HSE06 on r²SCAN geometries run on In-Zn-O in the amorphous phase (In:Zn at. ratio 5:1), O atom (bonded to 4 In at 2.14 to 2.30 Å), pristine, quenched model 6 (remark: such values missed their lab check; a learned potential made the glass) finished: NQCC C_Q for ¹⁷O = 1.50 MHz
HSE06 on r²SCAN geometries run on amorphous In-Zn oxide (In:Zn = 1:3), O atom (bonded to 3 In at 2.03 to 2.10 Å), defect-free, quenched sample 7 (remark: such values missed their lab check; a learned potential made the glass) finished: NQCC C_Q for ¹⁷O = 4.12 MHz
G0W0@ωB97X-D3(BJ)//ωB97X-D3(BJ) run on gaseous Fe(iPr-amd), name: (N,N'-diisopropylacetamidinato)iron (remark: not checked against measurements; a ground state's spin is unsure) finished: binding energy of occupied level 43 counted down from the HOMO, degenerate levels counted once = 26.8 eV, binding energy of occupied level 44 counted down from the HOMO, degenerate levels counted once = 29.0 eV
HSE06 ΔSCF on r²SCAN geometries run on monoclinic ZrO2 (P2_1/c), defect pair of a carbon-on-oxygen substitution and a gallium-on-zirconium substitution (C_O–Ga_Zr), charge +1, on the O site with 3 Zr at 2.05 to 2.16 Å, atom: Ga with 1 C at 1.89 Å and 4 O at 1.93 to 2.04 Å, part of the defect (remark: such values missed their lab check, which had only other elements) finished: Ga 2p XPS chemical shift vs. Ga on the Zr site (q = -1) = -0.34 eV
transition-state theory on r²SCAN+rVV10 run on bond-switch-generated a-SiO2 of normal density, one HCl molecule (remark: not checked against measurements; the glass is a bond-switching model; uncertain by an order of magnitude or more; a real film may be far more permeable; in some cells the gas only turns or shifts at the saddle, or the top is approximate, as no saddle converged) finished: log10 P (P in mol m⁻¹ s⁻¹ Pa⁻¹, dilute gas, 200 °C, median of 5 cells) = -26.8, log10 P (P in mol m⁻¹ s⁻¹ Pa⁻¹, dilute gas, 400 °C, median of 5 cells) = -23.4, log10 P (P in mol m⁻¹ s⁻¹ Pa⁻¹, dilute gas, 900 °C, median of 5 cells) = -19.9
ωB97M-V//r²SCAN+rVV10 run on bare monoclinic ZrO2(-111), reaction Zr* + 4 CF3COOH(g) → Zr vacancy holding 4 H + Zr(CF3COO)4(g) at a top Zr atom (originally bonded to 6 O), 1.33 nm² cell (remark: r2SCAN+rVV10 missed its lab check on which materials etch) finished: overall reaction energy, normalized per atom removed = -1.56 eV
PBEsol on HSE06 geometries run on theta-Al2O3 (C2/m), Ga on Al's site next to a vacancy of Al, charge -2, spin 1/2, on the Al site with 4 O at a mean 1.77 Å and the Al site with 4 O at a mean 1.77 Å, about C1 symmetry, nucleus: Al with 6 O at 1.81 to 2.09 Å, part of the defect, 6.33 Å from the atom with the most spin (remark: the isotropic part lacks core polarization) finished: ²⁷Al isotropic hyperfine coupling constant = -1.25 MHz, ²⁷Al anisotropic hyperfine constant b (A∥ = a + 2b) = 0.07 MHz
HSE06 hybrid DFT run on hexagonal GaN, defect pair of a beryllium-on-gallium substitution and a zinc-on-gallium substitution (Be_Ga–Zn_Ga), charge -1, spin 1/2, about C1 symmetry, nucleus: N with 1 Be at 1.83 Å and 3 Ga at 1.94 to 1.95 Å, 2.82 Å from the atom with the most spin finished: ¹⁴N isotropic hyperfine coupling constant = 11.5 MHz, ¹⁴N dipolar HFCC A_dip (A∥ = A_iso + 2A_dip) = 3.90 MHz, ¹⁴N quadrupole coupling constant e²qQ/h = -0.65 MHz, asymmetry parameter η = 0.50, spin density integrated over the atom's Voronoi cell = 0.073 electrons, spin-up minus spin-down s occupation in the atom's PAW sphere = 0.005 electrons
TASK run on an O vacancy with 2 N in place of 2 O beside it near the interface of amorphous HfO2 on amorphous SiO2, 1.2 Å into the amorphous HfO2 from interface 1 (remark: one site in one model; a metastable level in HSE06; involves a charge at which two N have bonded as N2 or its anion; the defect moves or rebonds away from this site; a nearby site is lower; a lower state of another sort isn't counted; includes a wider rearrangement of the stack; an unsure charge correction; the same calculation in HSE06 missed its lab check) finished: thermodynamic charge-state transition energy (+5/+4) measured from the valence band top of amorphous HfO2 = 1.95 eV
rev-vdW-DF2 run on dissociation of adsorbed Nb(CH3)3Cl2 into Nb(CH3)3Cl* and Cl* on Si-terminated NbSi2(10-12) bearing 3.3 N(CH3)2 per nm², 1.53 nm² surface supercell (remark: this method missed its lab check on clean surfaces' barriers; the surface itself rearranges; the search may have missed a lower arrangement of the layer) finished: E_TS relative to the gas-phase reactant = -0.52 eV, TS energy shift, covered minus clean surface, gas-referenced = 0.93 eV
PBEsol on HSE06 geometries run on InGaZnO4 (P2/m), Rh on Ga's site, Ga and Zn ordered in rows, charge -1, spin 1/2, about Cs symmetry finished: net spin magnetization summed over all Ga sites = 0.00 electrons, net spin magnetization summed over all In sites = -0.01 electrons, net spin magnetization summed over all O sites = 0.22 electrons, net spin magnetization summed over all Rh sites = 0.74 electrons, net spin magnetization summed over all Zn sites = 0.04 electrons
optB88-vdW//rev-vdW-DF2 run on elementary step CH3C(C)NH2* + * → CH3C(C)NH* + H* on Pt(111) (remark: the same calculation in rev-vdW-DF2 missed its lab check) finished: forward barrier E_a,fwd, referenced to the adsorbed reactant = 1.06 eV
HSE06 on r²SCAN+rVV10 geometries run on polar orthorhombic (Pca21) HfO2 with Sr on 3.12% of the cation sites and Ta on 6.25% of the cation sites, stress-free, one quasi-random Hf29Ta2SrO64 cell, uniform polarization reversal with oxygen crossing the cation planes, through Pbcm finished: calculated VBM–CBM gap (at the transition state) = 5.3 eV
HSE06 hybrid DFT run on 3C-SiC (F-43m), Ni on Si's site, 3C polytype, charge +1, spin 1/2, about C3v symmetry, nucleus: Si with 4 C at 1.87 to 1.89 Å, 3.13 Å from the atom with the most spin, mean of 3 alike (remark: the isotropic part lacks core polarization) finished: ²⁹Si Fermi contact term = -13.1 MHz, anisotropic part b of the silicon-29 hyperfine interaction (where A∥ = a + 2b) = -2.04 MHz
r²SCAN+rVV10 run on zero-bias junction of w-Al0.67Sc0.33N(0001) with Ti-terminated TiN(111) on both sides, 8 cation planes thick, ordered alloy with zigzag chains of the rarer cation, rock-salt TiN strained to fit the film, abrupt single-domain model, with Pt in place of the metal of the electrode's first plane at its top interface, polarized toward the top interface, at the interface that the polarization points away from (remark: not checked against measurements; the electrode is strained by up to 5.6%; an electrode reconstructed) finished: d_int (last cation plane of the film to first plane of the electrode) = 2.46 angstrom, vertical buckling in the electrode's terminating layer at the interface = 0.09 angstrom, Bader charge per unit area of the electrode half nearer the interface = 7.16 e/nm², average atoms-in-molecules (AIM) charge q(N) of the film's outermost nitrogen = -2.18 e, furthest extent of the film's nitrogen beyond its last cation layer towards the electrode = 0.86 angstrom
optB88-vdW//rev-vdW-DF2 run on SiH3Cl adsorbed at 2.9 CH2CHCH2 nm⁻² precoverage on the Ni-terminated δ-Ni2Si(100) surface (axes b<a<c), 1.05 nm² surface supercell (remark: the same calculation in rev-vdW-DF2 missed its lab check on clean surfaces; the layer rearranges into a higher form than its reference, and a lower one may exist; it may split as it lands) finished: ΔE_ads relative to the clean surface (positive = weaker adsorption) = 0.62 eV
rev-vdW-DF2 run on bare Au(111), ordered monolayer of the alcohol C8H18O (R-OH → RO* + ½ H2, R = octyl), 4.58 molecules per nm², 1 per cell (remark: this kind of calculation missed its lab check; without the herringbone reconstruction) finished: height of the monolayer's topmost atom above that of the uncoated surface, excluding hydrogen atoms = 9.5 angstrom
rev-vdW-DF2 on r²SCAN+rVV10 geometries run on non-crystalline Hf2Si2O5N2, reaction Si-N + H2 → Si-H + H-N of one molecule with one Si-N bond, reaction at one 1.78 Å bond selected for a low product state, where the attacked Si has 3 O and 1 N ligands and the departing N binds 3 Si at 116° and 120° to that bond (remark: the same calculation in r2SCAN+rVV10 missed its lab check on reaction energies; a learned potential made the glass; the search is unsure in glasses with a metal) finished: E(product) − E(empty glass) − E(free molecule) = -1.08 eV
optB88-vdW//rev-vdW-DF2 run on SiH3N(CH3)2 adsorbate on the Si termination of CoSi2(111) with an existing CO adlayer (3.6 CO nm⁻²), 1.12 nm² surface supercell (remark: the same calculation in rev-vdW-DF2 missed its lab check on clean surfaces) finished: surface binding energy of the adsorbate, E_b (negative if bound) = -1.09 eV, ΔE_ads relative to the clean surface (positive = weaker adsorption) = -0.06 eV
ωB97M-V/SMD//B3LYP-D4 run on first intermediate in the aqueous cleavage of the Ge-Ge bond of Ge(OGeH3)2(GeH3)-GeH3 (a cluster model of germanium under its native oxide) by OH⁻, 3 further explicit waters, etchant at 1 mol/L, associative path; at this point: adduct finished: WBI(Ge–Ge_leaving) = 0.91, intrinsic atomic orbital partial charge on the central germanium atom = 0.92 e, charge of the departing Ge atom in the intrinsic atomic orbital basis = 0.22 e
r²SCAN+rVV10 run on chlorinated m-HfO2(-111) with 9.2 Cl/nm², reaction Hf* + 4 Cl* + 2 SMe2(g) → Hf vacancy + HfCl4(SMe2)2(g) at a top Hf atom (originally bonded to 4 O and 3 Cl), surface unit cell of 1.31 nm² (remark: not checked against measurements; includes the strain of a crowded layer; may include a rearrangement of the surface) finished: overall reaction energy, normalized per atom removed = -0.18 eV
r²SCAN with HSE06 band edges run on Si2CN4 (Aea2), cobalt-on-silicon substitution (Co_Si), growth conditions Δμ_Co = 0 eV and Δμ_Si = -2.98 eV, measured from the elemental solids or gases (remark: the host itself is unstable; the chemical potentials are unsure; not checked against measurements) finished: formation energy in the +1 charge state with the Fermi level at the valence band maximum = 2.17 eV, formation energy in the 0 charge state with the Fermi level at the valence band maximum = 2.73 eV, formation energy in the -1 charge state with the Fermi level at the valence band maximum = 4.31 eV, formation energy in the -2 charge state with the Fermi level at the valence band maximum = 7.53 eV, formation energy ΔE_f with the Fermi level at the center of the bandgap = 1.42 eV
HSE06 on r²SCAN geometries run on In-Ga-O in the amorphous phase (In:Ga at. ratio 1:2), O atom (bonded to 2 In and 2 Ga; 3.02 Å from the defect) at an O vacancy holding one H (charge +1; as H on metal; the missing O was bonded to 1 In and 2 Ga; nearest metals Ga at 1.7 Å, In at 2.0 Å, Ga at 2.6 Å, Ga at 3.3 Å and In at 3.4 Å) (remark: such values missed their lab check; a learned potential made the glass) finished: NQCC C_Q for ¹⁷O = 1.40 MHz
rev-vdW-DF2 run on CH3C5H5* → CH3C5H4* + H* on Ir(100), MeCpH: 1-methylcyclopentadiene finished: length of the breaking C-H bond in the transition state = 1.44 angstrom, magnitude of the imaginary frequency at the transition state in the rigid-slab approximation = 716 cm-1, net charge on the adsorbate at the saddle point (Bader partitioning) = -0.05 e, ZPE correction to the forward barrier = -0.13 eV
HISS run on a Si dangling bond (backed by one Ge, one O and one Si) near the interface of HfO2/SiO2 on Si0.75Ge0.25(001) strained to Si, 0.6 Å into the Si0.75Ge0.25 from interface 1, the upper (001) face of Si0.75Ge0.25 against SiO2, total charge 0, reaction: Si-H + H2S → Si-SH + H2 (remark: one path at one site in one model; an end point may not be fully relaxed; the products have a lower arrangement; not checked against measurements) finished: reverse energy barrier = 2.50 eV
HSE06//r²SCAN+rVV10 run on MgO(111) (hydroxylated, initial bridging OH: 13.1 nm⁻², OH replaced by Br: 6.6 nm⁻²), surface unit cell of 0.92 nm² (remark: a rebuilt layer, which a real surface needn't reach) finished: vacuum-level shift ΔE_vac from the unmodified surface, with the slab-interior potential as reference = 4.54 eV
DFT (PBEsol) run on HfN (hafnium nitride) (Fm-3m), sheared along [1-10] on (110), cell otherwise free to relax (remark: past the first instability in r2SCAN) finished: shear stress based on instantaneous area at a shear strain γ of 10.5% = 24.6 GPa, shear stress based on instantaneous area at a shear strain γ of 14% = 27.7 GPa, shear stress based on instantaneous area at a shear strain γ of 16.3% = 28.1 GPa, shear stress based on instantaneous area at a shear strain γ of 17.5% = 28.1 GPa, shear stress based on instantaneous area at a shear strain γ of 19.2% = 27.4 GPa, shear stress based on instantaneous area at a shear strain γ of 21% = 27.0 GPa
r2SCAN meta-GGA run on In-Zn-O in the amorphous phase (In:Zn at. ratio 2:1), O atom (bonded to 1 In and 3 Zn; 3.73 Å from the defect) at two interstitial H from a split H2 (charge 0; as one H on metal and a hydroxyl; the metals nearest to either H are Zn at 1.7 Å, In at 2.1 Å, In at 2.6 Å, In at 2.8 Å and In at 2.9 Å) (remark: not checked against measurements; a learned potential made the glass; with the core hole its sign may differ) finished: O 1s binding energy shift in the initial-state approximation, relative to the O mean in the pristine film = -0.16 eV, ΔE_B(O 1s, initial state) with respect to the same site in the defect-free cell = 0.08 eV
ωB97X-D3(BJ) run on gas-phase insertion MoH2(EtCp)2 + SiF2 → MoH(SiHF2)(EtCp)2 finished: d(Mo–H) of the broken bond in the product = 3.41 angstrom, MBO(Mo···H) for the cleaved bond in the product = 0.00, Mo-Si distance in the product (new bond) = 2.43 angstrom, BO_Mayer(Mo–Si) of the new bond in the product = 0.93, Si-H distance in the product (new bond) = 1.49 angstrom, BO_Mayer(Si–H) of the new bond in the product = 0.91
optB86b-vdW on r²SCAN geometries run on TaN (tantalum nitride) (P-62m), vacancy-mediated migration of yttrium, on the Ta sublattice, in a pair with one Ta vacancy (remark: the same calculation in r2SCAN missed its lab check; may not be converged with the cell's size) finished: E_a for diffusion at constant c_v = 3.86 eV
r²SCAN+rVV10 run on Si(100)-(2×1)-H phase with all dimers doubly occupied as H–Si–Si–H, band of the symmetric Si-Cl stretch of Cl bonded to Si (mixed with the Si-Si stretch of Si bonded to three Cl and Si; motion of the slab's own bonds; one mode per cell) at the reacting site after the step Si-H* + SiCl4 → Si-SiCl3* + HCl, 1.2 nm² supercell (remark: not checked against measurements; the product may have lower forms; less sure, as it couples to atoms that were held) finished: IR intensity per cell from the dynamic dipole normal to the surface = 8.1 km/mol
PBEsol on r²SCAN+rVV10 geometries run on shorted metal-ferroelectric-metal structure of Pca2_1 Hf0.5Zr0.5O2(001) with Mo(110) as top and bottom electrodes, 8 cation planes thick, ordered alloy, bcc Mo strained to fit the film, abrupt single-domain model, polarization counted from cubic fluorite, with 1/6 O removed for each outermost cation at its top interface, polarized toward the top interface (remark: not checked against measurements) finished: electric field in the film perpendicular to the interfaces (positive in the polarisation direction) = 0.3 MV/cm